Simulation summary

- BiSbSeTe2 (R3m), sheet, 2 layers: LDA calculated band gap 0.43 eV
- monoclinic HfO2 (P21/c), (010) surface, 5.1 Å film: LDA calculated band gap 1.93 eV; vs experiment: bulk HfO2 (monoclinic, P21/c): band gap 5.8 eV
- InAlO3(100) (C2/m), 6.3-Å-thick slab: PBEsol electron affinity 4.16 eV
- AuIn2Sn2 (Fmm2): PET-OMAD-S (machine-learned potential) volume 23.8 Å3/atom
- wurtzite indium monoantimonide(11-20), 7.0-Å-thick slab: PBE mean distance to the closest neighbouring atom 2.858 Å, geometric slab thickness excluding atomic radii 5.194 Å, minimum interatomic distance 2.840 Å
- SnZnTe2 (R3m), 2D sheet, 2 ML: rev-vdW-DF2 (remark: doubtful) ionization potential (IP) 4.32 eV
- Si2AsP3O14 (P1): PBEsol mean interatomic distance between arsenic and its 4 nearest neighbouring atoms 1.689 Å
- CuGaSSe (I212121), neutral v_S, 32 atoms per supercell: PBE mean outward NN displacement Δr around the defect 0.124 Å, maximum displacement of a host atom from its unrelaxed position 0.708 Å
- O3-type sodium thiochromite: optB88-vdW largest on-site spin moment 2.966 μB; vs experiment: ordered moment 2.48 μB (for Cr, powder neutron diffraction)
- Cd2SeTe (P-4m2): HSE06@PBE calculated largest eigenvalue gap in the neighborhood of the Fermi level 1.274 eV, calculated HOMO-LUMO energy gap ΔE_HL 1.274 eV
- Mg3Zn2O5 (C2/m), neutral v_O (next to 5 Mg and 1 Zn), 30 atoms per supercell, pure elements as reference: LDA formation enthalpy 6.65 eV
- Cs2Pb2I5Br (I4/mmm): PET-OMAD-S+D3(BJ) (machine-learned potential) G_H 7.69 GPa, Hill Young's modulus E_H 20.38 GPa, maximum zone-centre vibrational frequency of the computational cell 151.6 cm^-1, Poisson's ratio (Voigt–Reuss–Hill average) 0.325, polycrystalline longitudinal sound velocity 2.401 km s⁻¹, polycrystalline transverse sound velocity 1.222 km s⁻¹
- IrNiGeSi (Pmn21): WC calculated band gap 0.00 eV
- InGa3N4 (P-43m): PBE+D3 volume 12.7 Å3/atom
- Ni2GeSi (Pmc21), (010) surface, 5.7 Å film: r²SCAN N(E) within ~0.2 eV of E_F 0.601 states/eV per atom
- Bi4AsTe4Cl (C2/m): PET-OMat-S+D3(BJ) (machine-learned potential) volume 31.4 Å3/atom
- AgAl4 (P-6m2), Pb_Ag, x_Pb = 25%: PBEsol lattice parameter a 2.928 Å, c-axis length 23.23 Å, ⟨d⟩ from the doped site to its 12 NNs 3.335 Å, relative change in volume per atom 5.658 %
- Sn2Si2Ge3C (Cm): PET-MAD-S 1.6 (machine-learned potential) G_H 38.20 GPa, Hill Young's modulus E_H 97.54 GPa, maximum zone-centre vibrational frequency of the computational cell 545.2 cm^-1
- YbTe (Fm-3m), (001) surface, 15.6 Å film: r2SCAN+D4 (remark: 4f levels left out) calculated direct band gap 1.868 eV
- Nb2AsP(100) (Imm2), 10.1-Å-thick slab: PBE (remark: doubtful: it includes the strain energy of another functional's geometry) surface energy per unit area 2.38 J/m^2
- stishovite (silicon(IV) oxide), (100) surface plane, 6.3-Å-thick slab: PBEsol ionization potential (IP) 8.74 eV; vs experiment: SiO2 (amorphous): ionisation energy 9.4 eV
- Cu2ClBr(010) (Pmc21), 19.9-Å-thick slab: PBE ionization potential (IP) 5.00 eV
- PdNi5(100) (C2/m), 12.4-Å-thick slab: PBE N(E) within ~0.2 eV of E_F 1.813 states/eV per atom, electron spin polarization in an energy window around E_F -81.45 %, largest on-site spin moment 0.769 μB
- Cd3SSeTe(100) (Imm2), 8.9-Å-thick slab: HSE06 ionization potential (IP) 5.96 eV